Compound; Space group; Case; Theory; Remark; Minimum first-shell coordination distance d_min of Ta [Å]; Maximum distance from Ta to its first-shell neighbors [Å]
scandium tantalum oxide (ScTaO4); P21; -; PBEsol; -; 1.952; 2.146
TaNb7C4N4; C2; -; r2SCAN; -; 2.216; 2.236
PdTaNbSe6; Cm; -; r2SCAN+rVV10; -; 2.600; 2.731
TaNbO5; Pm; -; PBEsol; -; 1.928; 2.161
tantalum vanadium oxide (Ta3VO10); Pm; -; PBEsol; -; 1.861; 2.237
ordered Ta0.25Nb0.75N; Pm; uniaxial [010] strain of -0.5%; PBE; doubtful: the cell may not be fully relaxed; 2.096; 2.126